DFT results

- Al diffusion along the coincidence interface of Cu(111) with Ti(0001), matched at 4:3 surface cells, rotated by 30°, Ti strained by -0.6% and -0.6%: RPBE (remark: the same calculation in r2SCAN missed its lab check; an idealized interface; may depend on the cell's width) migration barrier of the Al interstitial or interstitialcy (along [-101]) 0.90 eV, migration barrier of the Al interstitial or interstitialcy (along [1-21]) 0.90 eV